Calculations on an O atom (neighbours Ga at 1.84 Å (which has 4 O), Zn at 1.94 Å (4 O), In at 2.14 Å (6 O); 3.08 Å from the defect) at an O vacancy (charge +2; the missing O was bonded to 1 Ga and 2 Zn; nearest metals Ga at 2.0 Å, Zn at 2.1 Å, Zn at 2.7 Å, Ga at 3.1 Å and Ga at 3.1 Å) in a-InGaZnO$_4$ (cooling rate 3 K/ps) with r2SCAN ΔSCF (remark: not checked against measurements; a learned potential made the glass; the structure isn't a minimum in HSE06; includes a lasting rearrangement of the glass; without the cell's charged background, about 0.2 eV higher per unit of positive charge) yield an oxygen 1s core-level binding energy minus its mean value in the film without defects of -0.25 eV. Calculations on the point defect Y$_{Ge}$ in cristobalite-like GeSe$_2$ (I$\bar{4}$2d) with DFT-HSE06 (remark: not checked against measurements) yield a highest stable defect charge state of 1 e and a lowest thermodynamically stable charge state of -1 e. Calculations on F trapped at a vacancy of Al in TiAlN2 (I41/amd) (F next to 1 Al and 2 Ti and 4 N, one Ti atom moved from its own site to a site of Al, including the vacancy's formation, F taken from F2 gas, removed Al referred to the pure element) with PBEsol on rescaled r2SCAN geometries (remark: not checked against measurements) yield a solution energy without ZPE correction of 2.27 eV and a ZPE-corrected solution energy (ZPE from r2SCAN) of 2.32 eV. Calculations on gaseous SeCl (name: selenium monochloride) with ωB97X-D3(BJ) yield a ZPE of 0.029 eV and a harm. freq. of 467 1/cm.